Simulation summary

Compound  Symmetry  Functional  Hole effective mass m_h* in the (001) plane [m₀]  Hole effective mass along the c axis [m₀]
HgGa2Po4  #82  r2SCAN+rVV10  0.34  0.42